rMS-RPBEl predicts that FeCu₄Se₄ in I4̄2m has a near-Fermi-level density of states (DOS, window half-width ≈ 0.4 eV) of 0.365 states/eV per atom, a spin polarization near the Fermi level of 49.76 % and a largest atomic spin magnetic moment of 3.235 μB.
HSE12s gives Zr₂NiAl₈ in P4/mmm a near-Fermi-level density of states (DOS, window half-width ≈ 0.4 eV) of 0.319 states/eV per atom.
DFT (PBEsol) predicts that hafnium on the scandium site in BaScAu in P4/nmm (1 in 8) has a near-Fermi-level density of states (DOS, window half-width ≈ 0.4 eV) of 1.206 states/eV per atom.
DFT (PBEsol) gives Mg₂Pd₁₀Al₃Ga in Amm2 a near-Fermi-level density of states (DOS, window half-width ≈ 0.4 eV) of 0.348 states/eV per atom and an enthalpy of mixing ΔH_mix from the I4/mmm end members MgPd₅Al₂ and MgPd₅Ga₂ of -0.692 meV/atom.
HSE06 hybrid DFT predicts that molybdenum on the manganese site in TiW₂Mn in P4/nmm (25% Mo) has a near-Fermi-level density of states (DOS, window half-width ≈ 0.4 eV) of 0.477 states/eV per atom.
DFT-LDA gives Ta₂NbIn₂S₆ in C2 a near-Fermi-level density of states (DOS, window half-width ≈ 0.4 eV) of 0.267 states/eV per atom.
r2SCAN meta-GGA gives Pt substituting for Cu (site 1 of 2) in NiCu6Zn in P4/mmm (1 in 24) a near-Fermi-level density of states (DOS, window half-width ≈ 0.4 eV) of 0.371 states/eV per atom.
r2SCAN meta-GGA predicts that Sn₄Se₃STe₄ in Cm has a near-Fermi-level density of states (DOS, window half-width ≈ 0.4 eV) of 0.241 states/eV per atom.
DFT (PBEsol) predicts that VFe₂Sn₂Pb in Cmmm has a near-Fermi-level density of states (DOS, window half-width ≈ 0.4 eV) of 0.865 states/eV per atom, a spin polarization near the Fermi level of 10.69 %, a largest atomic spin magnetic moment of 1.904 μB and an enthalpy of mixing ΔH_mix from the Cmmm end members VFe₂Sn₃ and VFe₂Pb₃ of -13.96 meV/atom.
r²SCAN+rVV10 gives LaNi₄Cu in P6̄m2 a near-Fermi-level density of states (DOS, window half-width ≈ 0.4 eV) of 0.770 states/eV per atom, a spin polarization near the Fermi level of -43.17 % and a largest atomic spin magnetic moment of 0.337 μB.
AM05 predicts that Mg3RhPd2Ga3 in P-62m has a near-Fermi-level density of states (DOS, window half-width ≈ 0.4 eV) of 0.416 states/eV per atom.
DFT (PBEsol) predicts that NiAl₂ in Fm3̄m has a near-Fermi-level density of states (DOS, window half-width ≈ 0.4 eV) of 0.449 states/eV per atom.
optB86b-vdW gives the neutral cobalt self-interstitial in CoAl₅ in I4/mcm (24-atom cell) a near-Fermi-level density of states (DOS, window half-width ≈ 0.4 eV) of 0.361 states/eV per atom.
MS-B86bl gives Ag₃BiTe₄ in Pmn2₁ a near-Fermi-level density of states (DOS, window half-width ≈ 0.4 eV) of 0.599 states/eV per atom.
HSE06 hybrid DFT gives the neutral germanium self-interstitial in Cu₂Ge in P4/nmm (24-atom cell) a near-Fermi-level density of states (DOS, window half-width ≈ 0.4 eV) of 0.234 states/eV per atom.
rVV10 predicts that Al in I4/mmm has a near-Fermi-level density of states (DOS, window half-width ≈ 0.4 eV) of 0.394 states/eV per atom.
BLYP predicts that Pd₃Cd in Pm3̄m has a near-Fermi-level density of states (DOS, window half-width ≈ 0.4 eV) of 0.868 states/eV per atom.
r²SCAN+SOC gives mercury on the aluminum site (next to 3 Ir, 2 Ni and 3 Rh) in IrRhNiAl₃ in P3m1 (1 in 18) a near-Fermi-level density of states (DOS, window half-width ≈ 0.4 eV) of 0.476 states/eV per atom.
GFN1-xTB (tight binding) gives NbW₃S₅Se₃ in P3m1 a near-Fermi-level density of states (DOS, window half-width ≈ 0.4 eV) of 0.273 states/eV per atom.
HSE06 hybrid DFT gives Pb substituting for Sn (next to 3 Ni and 3 Pd) in PdAuNiSn2 in P3m1 (1 in 12) a near-Fermi-level density of states (DOS, window half-width ≈ 0.4 eV) of 0.268 states/eV per atom.
DFT (PBEsol) gives cobalt on the iron site in Fe₃Pt in Pm3̄n (1 in 24) a near-Fermi-level density of states (DOS, window half-width ≈ 0.4 eV) of 0.899 states/eV per atom, a spin polarization near the Fermi level of -43.97 %, a net μ_spin per cell of 66.89 μB and a largest atomic spin magnetic moment of 2.775 μB.
WC predicts that palladium on the nickel site (3-fold site) in Ti₄NbNi₃Ge₄ in Pm (1 in 6) has a near-Fermi-level density of states (DOS, window half-width ≈ 0.4 eV) of 0.709 states/eV per atom.
SCAN+rVV10 predicts that zinc on the aluminum site (site 1 of 3) in CuAl₅ in P4/mmm (1 in 20) has a near-Fermi-level density of states (DOS, window half-width ≈ 0.4 eV) of 0.329 states/eV per atom.
HSE06 hybrid DFT predicts that a neutral tellurium-on-bismuth antisite defect in In₄BiTe₃ in I4/mmm (32-atom cell) has a near-Fermi-level density of states (DOS, window half-width ≈ 0.4 eV) of 0.341 states/eV per atom.